MACE-MPA-0 (machine-learned potential) run on NiAs-type NiSb, uniaxially strained by +2% along [0001], zero transverse strain finished: energy relative to the unstrained cell = 3.703 meV/atom, uniaxial stress, positive in tension = 3.242 GPa